First-principles data

| compound | symmetry | case | experimental value | method | theoretical E_gap [eV] |
|---|---|---|---|---|---|
| ordered Ga₀.₅Al₁.₅S₃ | R3, #146 | -0.8% isotropic strain within the (0001) plane | - | DFT-PBE | 1.83 |
| IPW | P6̄m2, #187 | - | - | DFT-PBE | 0.00 |
| GeO₆Si₂ | C2, #5 | - | - | DFT-PBEsol | 4.69 |
| MnNaP | P4/nmm, #129 | - | - | revPBE | 0.00 |
| BN | Fmm2 | -1.2% biaxial strain in the (010) plane | unstrained BN (phase not stated): band gap 6.4 eV (300 K, indirect) | DFT (LDA) | 3.37 |
| Ba₂HfTe₄ | I4/mmm, #139 | - | - | DFT-PBE | 0.00 |
| AuIn₄ | Ccce, #68 | - | - | TPSS | 0.00 |
| FeNi₆Pt | P4/mmm, #123 | +1.5% isotropic strain within the (001) plane | - | DFT-PBEsol | 0.00 |